{"compound": "NbMoS4", "system": "sheet", "method": "r2SCAN", "density of states within about 0.2 eV of the Fermi level [states/eV per atom]": 0.438}
{"compound": "CaAgTeI", "space_group": "R3̄m", "method": "HSE06+D3", "theoretical band gap [eV]": 2.77}
{"compound": "Y4SnBiS2", "space_group": "P2/m", "method": "vdW-DF3-opt2", "volume [Å³ per atom]": 25.3}
{"compound": "Rh₈Al₅Ga₃", "space_group": "R3", "method": "PET-OMAD-S+D3(BJ) (machine-learned potential)", "energy of formation [eV per atom]": -0.82}
{"compound": "CoPt", "space_group": "P3̄m1", "system": "under biaxial strain of +1% in the (0001) plane, other dimensions fixed", "experimental value": "unstrained CoPt (tetragonal, P4/mmm): saturation moment per atom 1.18 μB", "method": "LDA", "net moment [μB per atom]": 1.04}
{"compound": "BaSiH₆", "space_group": "Fm3̄m", "method": "PBEsol", "Poisson's ratio (Hill average)": 0.327}
{"compound": "FeAu2In", "space_group": "Pmmm", "method": "HSE03", "theoretical band gap [eV]": 0.00}
{"compound": "Y₃Fe₂Au", "space_group": "P4/mmm", "system": "at the lattice parameters of Y₃Ru₂Au", "method": "LDA", "net moment [μB per atom]": 0.36}
{"compound": "CoNiW2P4", "space_group": "P-3m1", "method": "PBEsol", "volume [Å³ per atom]": 13.0}
{"compound": "Ca₃La₃As₂PS₃", "space_group": "Cm", "system": "at the lattice parameters of Ca₃Y₃As₂PS₃", "method": "ωB97X", "theoretical band gap [eV]": 5.11}
{"compound": "SnSi₆C₃Ge₄", "space_group": "Cm", "method": "LDA", "theoretical band gap [eV]": 0.00}
{"compound": "Ca₄Zr₃O₁₀", "space_group": "I4/mmm", "system": "at 2 GPa", "method": "vdW-DF2", "theoretical smallest direct gap [eV]": 3.636}
{"compound": "MgZn₅S₆", "space_group": "C222", "method": "evGW0@PBEsol", "onset of strong absorption (10 per μm) [eV]": 4.953, "reflectance at 589 nm [%]": 15.21, "refractive index at 589 nm": 2.279, "extinction coefficient at 589 nm": 0.000, "refractive index at 193 nm": 2.994, "extinction coefficient at 193 nm": 0.853}
{"compound": "RuCo₂IrRh₂Al₆", "space_group": "Pmm2", "method": "PET-OMat-S (machine-learned potential)", "lowest optical phonon at the zone centre (negative if imaginary) [cm⁻¹]": 107.5}
{"compound": "Cd₂SeTe", "space_group": "P4/nmm", "system": "-1.5% [100] uniaxial strain", "method": "LAK", "density of states within about 0.2 eV of the Fermi level [states/eV per atom]": 0.144}
{"compound": "Mg2Pb3Se3S2", "space_group": "Imm2", "method": "r2SCAN", "hole mass (harmonic mean over directions) [m_e]": 0.303}